Simulation summary

LuFeCuGe2 [I-4m2] by DFT (PBEsol) => bulk modulus B0 121 GPa
TaPt2B [Pnma] by r2SCAN meta-GGA => mean atomic volume 13.6 A^3/atom